Calculated properties

A thin (100)-oriented layer of chromium diphosphide (film thickness ~7 Å) was studied in PBEsol+DMFT, where its largest local d moment surviving at long times in the paramagnet equals 0.391 μ_B, its highest instantaneous on-site magnetic moment of the d electrons equals 1.940 μ_B and its effective mass enhancement equals 1.323. Mo-site Y in D019 MoCo3 (P63/mmc) (substitution level 1/6) was studied in PBEsol+DMFT, where its largest local d moment surviving at long times in the paramagnet equals 0.262 μ_B and its highest instantaneous on-site magnetic moment of the d electrons equals 1.772 μ_B. Within PBEsol+DMFT, FePdNi2B2 (Fmm2) is found to have a largest local d moment surviving at long times in the paramagnet of 1.425 μ_B, a highest instantaneous on-site magnetic moment of the d electrons of 2.171 μ_B and an effective mass enhancement of 2.510. Within PBEsol+DMFT, Se-site As (next to 3 Li, 2 Mn and 1 Sc) in Li2ScMnSe4 (P2/m) (substitution level 1/16) is found to have a largest local d moment surviving at long times in the paramagnet of 4.130 μ_B and a highest instantaneous on-site magnetic moment of the d electrons of 4.221 μ_B. Within PBEsol+DMFT, a neutral Ca monovacancy (site 2 of 2) in Ca2MnTaO6 (P21/m) (supercell size: 40 atoms) is found to have a largest local d moment surviving at long times in the paramagnet of 3.854 μ_B and a highest instantaneous on-site magnetic moment of the d electrons of 3.954 μ_B. Within PBEsol+DMFT, ScMnPb (P4/nmm) is found to have a largest local d moment surviving at long times in the paramagnet of 3.665 μ_B and a highest instantaneous on-site magnetic moment of the d electrons of 3.783 μ_B. Within PBEsol+DMFT, the (10-10) surface of MnHfSb2 (P-3m1) (3.4 Å film) is found to have a largest local d moment surviving at long times in the paramagnet of 3.619 μ_B and a highest instantaneous on-site magnetic moment of the d electrons of 3.741 μ_B. a Ti4CoPd(110) slab (P4/mmm) (d_slab = 8.5 Å) was studied in PBEsol+DMFT, where its largest local d moment surviving at long times in the paramagnet equals 0.626 μ_B, its highest instantaneous on-site magnetic moment of the d electrons equals 1.775 μ_B and its effective mass enhancement equals 1.420. Within PBEsol+DMFT, PdWP2 (P63/mmc) is found to have a largest local d moment surviving at long times in the paramagnet of 0.020 μ_B and a highest instantaneous on-site magnetic moment of the d electrons of 0.814 μ_B. Within PBEsol+DMFT, ferroelectric lithium niobate is found to have a largest local d moment surviving at long times in the paramagnet of 0.047 μ_B and a highest instantaneous on-site magnetic moment of the d electrons of 1.359 μ_B. Within PBEsol+DMFT, a LaRh2Zn5(010) slab (Immm) (d_slab = 7.5 Å) is found to have a largest local d moment surviving at long times in the paramagnet of 0.027 μ_B, a highest instantaneous on-site magnetic moment of the d electrons of 1.013 μ_B and an effective mass enhancement of 1.024. Within PBEsol+DMFT, In-site Al (site 1 of 2) in MnPt12In3 (P4/mmm) (substitution level 1/6) is found to have a largest local d moment surviving at long times in the paramagnet of 3.907 μ_B and a highest instantaneous on-site magnetic moment of the d electrons of 4.016 μ_B.